First-principles data

With rev-vdW-DF2, we obtain for Cd2AsI in R-3m a density of states N(E) averaged over approximately EF ± 0.2 eV of 0.244 states/eV per atom and an average Fermi velocity of 5.797 10⁵ m/s. Calculations on a 2D slab of SnZrSe4 with DFT-PBE yield a density of states N(E) averaged over approximately EF ± 0.2 eV of 0.199 states/eV per atom. With DFT-PBEsol, we obtain for ZnMn2Te3 in #164 (-0.5% uniaxial strain along [0001]) a density of states N(E) averaged over approximately EF ± 0.2 eV of 0.500 states/eV per atom, a spin polarization P close to the Fermi level of -1.47 % and a maximum local spin moment of 3.656 Bohr magnetons. With WC, we obtain for AlPdCuAg in #216 (on the lattice of AgCuPdSn) a density of states N(E) averaged over approximately EF ± 0.2 eV of 0.356 states/eV per atom and an average Fermi velocity of 10.31 10⁵ m/s. With DFT-PBE, we obtain for RuMoSi4 in P4/mmm a density of states N(E) averaged over approximately EF ± 0.2 eV of 0.318 states/eV per atom. Calculations on ordered Ta0.5Nb0.5Co2 in #216 with DFT-PBE yield a density of states N(E) averaged over approximately EF ± 0.2 eV of 1.537 states/eV per atom. With DFT (LDA), we obtain for Pd2Ge in #194 a density of states N(E) averaged over approximately EF ± 0.2 eV of 0.600 states/eV per atom. Calculations on SnSbF in #187 with DFT (LDA) yield a density of states N(E) averaged over approximately EF ± 0.2 eV of 0.472 states/eV per atom. Calculations on Ta3HfN4 in #187 (on the lattice of HfZr3N4) with SCAN yield a density of states N(E) averaged over approximately EF ± 0.2 eV of 0.321 states/eV per atom. With DFT-r2SCAN, we obtain for VNF in #65 (on the lattice of NbNF) a density of states N(E) averaged over approximately EF ± 0.2 eV of 0.069 states/eV per atom, a spin polarization P close to the Fermi level of 100 % and a maximum local spin moment of 1.448 Bohr magnetons. With DFT-PBE, we obtain for AgO in P42/mmc (+1.5% biaxial strain in the (001) plane) a density of states N(E) averaged over approximately EF ± 0.2 eV of 0.442 states/eV per atom, an average Fermi velocity of 3.617 10⁵ m/s, a total energy per atom referenced to zero strain of 2.138 meV atom⁻¹ and an avg. in-plane stress (+ = tension) of 1.540 GPa. Calculations on NiAs-type MoN in P63/mmc (+1% biaxial strain in the (0001) plane) with LDA (VWN) yield a density of states N(E) averaged over approximately EF ± 0.2 eV of 0.488 states/eV per atom and an average Fermi velocity of 6.776 10⁵ m/s. Calculations on Al2CuPt2Ir in #115 with DFT-PBE (remark: doubtful) yield a density of states N(E) averaged over approximately EF ± 0.2 eV of 0.448 states/eV per atom. With DFT-PBE, we obtain for TaTiCSi in #160 (at 4.5 GPa) a density of states N(E) averaged over approximately EF ± 0.2 eV of 0.569 states/eV per atom and an average Fermi velocity of 4.470 10⁵ m/s. Calculations on Nb2TaTiN4 in #10 (at 2.5 GPa) with DFT-PBEsol yield a density of states N(E) averaged over approximately EF ± 0.2 eV of 0.462 states/eV per atom. With TPSS, we obtain for Pd2LaSi in #166 a density of states N(E) averaged over approximately EF ± 0.2 eV of 0.529 states/eV per atom and an average Fermi velocity of 5.692 10⁵ m/s.